DFT results

## simulation model 2 of a non-crystalline SiO2 layer over non-crystalline InGaZnO4, O vacancy with added H (charge +1; 1.0 Å into the amorphous InGaZnO4 from the interface; nearest its centre are H at 0.0 Å, In at 1.9 Å and In at 2.1 Å) in a stack
PBEsol on HSE06 geometries results
remark: atoms' shifts narrowly missed their lab check; one small model of the interface; includes a wider rearrangement of the stack
initial-state ΔBE(O 1s) due to the defect (single atom, 2nd highest ΔBE of 3 site types 2.8 Å from defect center): 0.43 eV
defect-induced O 1s XPS binding energy shift in the initial-state approximation for the one atom of the highest-valued of 3 types located 2.8 Å from the center of the defect: 0.55 eV
defect-induced initial-state O 1s core-level shift for one atom 3.0 Å from the defect center: 0.33 eV
defect-induced initial-state O 1s core-level shift for one atom 3.1 Å from the defect center: 0.29 eV
defect-induced initial-state In 3d core-level shift for one atom 3.1 Å from the defect center: 0.33 eV
defect-induced initial-state O 1s core-level shift for one atom 3.2 Å from the defect center: 0.51 eV